Simulation summary

r2SCAN meta-GGA run on Pd4CuTe in #63 finished: interband ε2 (3 eV) = 11, interband ε2 (5 eV) = 6.3
HSE06 hybrid DFT run on RbMgMnBr5 in #15 finished: calculated least direct gap = 4.83 eV
r2SCAN+rVV10 run on ScCr2Te4 in #12 finished: field gradient Vzz (Sc) = 1.14 ×10²¹ V/m², field gradient's asymmetry (Sc) = 0.60, quadrupole coupling size (Sc) = 6.07 MHz, highest NQR line (Sc) = 1.25 MHz, field gradient Vzz (Cr) = -0.84 ×10²¹ V/m², field gradient's asymmetry (Cr) = 0.14
r2SCAN+rVV10 run on RbAgGa2Br8 in #147 finished: formation energy = -1.08 eV per atom
r2SCAN+rVV10 run on Tl3OI in P63/mmc finished: mean Bader charge (Tl) = 0.59 e, mean Bader charge (O) = -1.19 e, mean Bader charge (I) = -0.60 e
r2SCAN meta-GGA run on RbNaOsO4 in #82 finished: quadrupole coupling size (Na) = 0.395 MHz, highest NQR line (Na) = 0.197 MHz, field gradient Vzz (O) = 8.25 ×10²¹ V/m², field gradient's asymmetry (O) = 0.48, quadrupole coupling size (O) = 5.11 MHz, highest NQR line (O) = 1.47 MHz
r2SCAN+rVV10 run on Ra(OH)2·3H2O in #62 finished: mean Bader basin volume (Ra) = 28.2 Å³, mean Bader basin volume (O) = 17.6 Å³, mean Bader basin volume (H) = 1.7 Å³
r2SCAN meta-GGA run on ScRhIrGa in #216 finished: reflectance (450 nm) = 41 %, reflectance (550 nm) = 46 %, reflectance (633 nm) = 57 %, reflectance (650 nm) = 58 %
r2SCAN meta-GGA run on W2Mn5SiB2 in P4/mbm finished: field gradient Vzz (W) = 21.2 ×10²¹ V/m², field gradient's asymmetry (W) = 0.50, field gradient Vzz (Si) = 0.56 ×10²¹ V/m², field gradient's asymmetry (Si) = 0.00, field gradient Vzz (B) = -0.35 ×10²¹ V/m², field gradient's asymmetry (B) = 0.03
r2SCAN+U run on Sr2FeWO6 (strontium iron tungstate) in #2 finished: hole mass (at 10° from [011]) = 8.3 m_e, hole mass (at 9° from a) = 23 m_e
r2SCAN+rVV10 run on C7H7IN2O3 in #2 finished: nearest neighbours (H–N) = 1.01 Å, nearest neighbours (C–H) = 1.08 Å, nearest neighbours (O–N) = 1.24 Å, nearest neighbours (C–N) = 1.33 Å, nearest neighbours (C–O) = 1.35 Å, nearest neighbours (C–C) = 1.37 Å
r2SCAN meta-GGA run on HfGa12 in Im-3 finished: absorption of a small sphere in water (400 to 700 nm) = 5.5 μm²/μm³, absorption of a small sphere in water (700 to 1350 nm) = 1.4 μm²/μm³